Calculated properties

- RbRa2IrO6 in P21/c: HSE computed minimum direct band gap 1.15 eV
- Ga1 Mg3 Pt4 in I4/mmm: r²SCAN modulus of rigidity 75.6 GPa, E 195 GPa, Poisson's ratio 0.29, calculated density 12.6 g/cm³, B 153 GPa, Ranganathan–Ostoja-Starzewski anisotropy index 0.36
- Ag1 Ga4 La2 Pt3 in P4̄m2: r²SCAN modulus of rigidity 24.0 GPa, E 67.5 GPa, Poisson's ratio 0.40, calculated density 10.4 g/cm³, B 117 GPa, Ranganathan–Ostoja-Starzewski anisotropy index 2.2
- SrYAl in Cmcm: r²SCAN magnetic moment at the Sr site 0.06 Bohr magnetons, magnetic moment at the Y site 0.19 Bohr magnetons
- KNaFeCl4 in P21: HSE maximum magnitude of the atomic-sphere moment μ(Fe) 3.49 Bohr magnetons
- Ca3 K2 O10 Si3 in C2/c: r²SCAN volume per atom 13.2 Å³/atom
- Ag2 Au1 F6 in P2₁/c: r²SCAN heat of formation -1.24 eV atom⁻¹
- Ca2 S6 Sc3 in C2/m: r²SCAN Ca 3d contribution to N(EF) in states per eV per Ca atom 0.21, Sc 3d contribution to N(EF) in states per eV per Sc atom 0.80, S 3p contribution to N(EF) in states per eV per S atom 0.039
- Al1 Mo6 V5 in Cmmm: r²SCAN EFG Vzz (Al) 0.65 ×10²¹ V/m², Al-site field-gradient asymmetry parameter 0.37, magnitude of e²qQ/h at the Al site 2.31 MHz, highest zero-field quadrupole resonance frequency of the Al nuclei 0.677 MHz
- C11H16O3 in C2221: r2SCAN+rVV10 shifted to the HSE06 gap long-wavelength refractive index 1.62, high-frequency relative permittivity 2.63, 589 nm refractive index 1.64, double refraction at long wavelengths 0.072, optical birefringence at 589 nm 0.075, Vd 73
- C1 Hf6 O1 in C2/m: r²SCAN real part of the relative permittivity at 633 nm 0.64, imaginary dielectric function ε2(633 nm) 20
- As1 Pd2 Rh2 Sb1 in P4mm: r²SCAN DOS at EF with SOC 0.14 per eV per atom